compound & system & theory & energy relative to the unstrained structure [meV/atom] & avg. in-plane stress (+ = tension) [GPa] \\
\hline
clausthalite (PbSe) & +2% biaxial strain in the (111) plane & RPBE & 4.948 & 1.262 \\